Simulation summary

| Crystal | Space group | Theory | Refractive index in HSE06 | Birefringence in HSE06 |
|---|---|---|---|---|
| SrCoN | Cmcm | HSE06, on the structure from r2SCAN, of the electrons alone, at long wavelengths | 2.828 | 0.366 |